Calculated properties

[DFT (r2SCAN)] Y2CaS3 (space group P-3m1) (remark: metallic, and in good metals electrons carry most of the heat): B/G = 1.71, longitudinal sound velocity = 6.08 km/s, transverse sound velocity = 3.48 km/s, mean sound velocity vm = 3.87 km/s, θD = 413 K, minimal lattice thermal conductivity (k_min) = 0.93 W/mK